DFT results

Ti3Ni in Pm-3n by HSE06 -> density of states within about 0.4 eV of the Fermi level 0.845 states/eV per atom
W2Ir3Zn in P4/mmm by PBEsol (remark: doubtful) -> density of states within about 0.4 eV of the Fermi level 0.466 states/eV per atom
MnGaGe in P4/nmm by BEEF-vdW -> density of states within about 0.4 eV of the Fermi level 0.547 states/eV per atom, spin polarisation near the Fermi level 8.22 %, largest spin moment on one atom 2.428 μB; vs expt.: ordered moment = 1.66 μB (Cu2Sb type, for Mn, M(I) site)
InSbTe2, point defect As_Te (5-fold site) in a sheet, 1 in 16 by HSE06 -> density of states within about 0.4 eV of the Fermi level 0.289 states/eV per atom
Sr2CaPt7Si2 in C2/m, K substituting for Sr, 1 in 6 by r2SCAN+SOC -> density of states within about 0.4 eV of the Fermi level 0.331 states/eV per atom
1T-TiSe2, point defect Re_Ti, 11.1% Re by HLE17 -> density of states within about 0.4 eV of the Fermi level 0.335 states/eV per atom, spin polarisation near the Fermi level -10.90 %
Ba3Fe2O5Te in P4/mmm by rMS-RPBEl (remark: not the ground state) -> density of states within about 0.4 eV of the Fermi level 0.322 states/eV per atom, spin polarisation near the Fermi level -42.78 %, largest spin moment on one atom 3.837 μB
Y6NiIn2 in P-62m, point defect Lu_Y (14-fold site), 1 in 18 by BLYP -> density of states within about 0.4 eV of the Fermi level 1.347 states/eV per atom
PdNiCuIn2 in P3m1 by LDA -> density of states within about 0.4 eV of the Fermi level 0.481 states/eV per atom
tetragonal YC2 in I4/mmm, point defect Ge_C, 1 in 16 by OFR2 -> density of states within about 0.4 eV of the Fermi level 0.271 states/eV per atom
Pd3B in Pnma by HSE06 -> density of states within about 0.4 eV of the Fermi level 0.271 states/eV per atom
Ta2MoN3 in P-6m2, point defect Mo_Ta[0], 24-atom cell by revTPSS -> density of states within about 0.4 eV of the Fermi level 0.369 states/eV per atom
Ti2MoRh9 in P4/mmm by optB88-vdW -> density of states within about 0.4 eV of the Fermi level 0.724 states/eV per atom
Nb2Ni3Si in R-3m, point defect V_Nb[0], 24-atom cell by AM05 -> density of states within about 0.4 eV of the Fermi level 1.030 states/eV per atom
Sr2Pd4AuGa3 in P-4m2, Zn substituting for Ga (5-fold site), 16.7% Zn by PBEsol -> density of states within about 0.4 eV of the Fermi level 0.444 states/eV per atom
TiNb2Ru4Al in R-3m, point defect V_Ti[0], 32-atom cell by EV93 -> density of states within about 0.4 eV of the Fermi level 0.230 states/eV per atom